DFT results

compound	space group	case	theory	result
GaIn<sub>2</sub>P<sub>3</sub>	Pmn2<sub>1</sub>	neutral Ga monovacancy (VGa), 24 atoms per supercell	HSE06	computed largest eigenvalue gap in the neighborhood of the Fermi level 0.452 eV; computed energy gap between occupied and unoccupied states 0.000 eV
ordered Cd<sub>0.8</sub>Hg<sub>0.2</sub>S	Imm2	-	PET-MAD-S 1.6 (machine-learned potential)	G<sub>Hill</sub> 13.73 GPa; Hill Young's modulus E<sub>H</sub> 38.23 GPa; Poisson's ratio (Voigt–Reuss–Hill average) 0.392; polycrystalline P-wave velocity 3.835 km s⁻¹; shear sound speed (polycrystalline) 1.614 km s⁻¹; elastic-constant Debye temperature T<sub>D</sub> 184.5 K
Sc2Se2Te	Immm	-	LDA	directionally averaged hole effective mass (harmonic mean) 0.219 m0
B<sub>2</sub>CaS<sub>4</sub>	Cccm	substitutional Sc impurity at the Ca site (ScCa), 1 out of 6	r²SCAN	total spin moment m<sub>s</sub> of the cell 0.999 Bohr magnetons; largest local magnetic moment (spin contribution) 0.642 Bohr magnetons